First-principles data

Crystal  Space group  System  Functional  Result
CoNi2IrAl4  Pmmm  -  DFT (LDA)  calculated bandgap energy 0.00 eV
Ti3Fe2Zn  P4/mmm  at 7.5 GPa  DFT-r2SCAN  relative change in volume ΔV/V_0 -3.938 %